{"compound": "cubic NTi", "space_group": "Fm-3m, cubic", "system": "one S atom captured by the N monovacancy, S adjacent to 6 Ti", "method": "PBEsol on rescaled r²SCAN geometries", "remark": "not checked against measurements; the small cell strains the interstitial, raising its energy", "binding energy of interstitial S to the vacancy (positive if they attract, without zero-point energy) [eV]": 6.79, "binding energy of interstitial S to the vacancy (positive if they attract, with zero-point energy from r2SCAN) [eV]": 6.79}
{"compound": "Al3Sc", "space_group": "Pm-3m", "system": "S trapped at a vacancy of Sc, S next to 4 Al and 1 Sc", "method": "r²SCAN+rVV10 on rescaled r²SCAN geometries", "remark": "not checked against measurements", "binding energy of interstitial S to the vacancy (positive if they attract, without zero-point energy) [eV]": 1.83, "binding energy of interstitial S to the vacancy (positive if they attract, with zero-point energy from r2SCAN) [eV]": 1.82}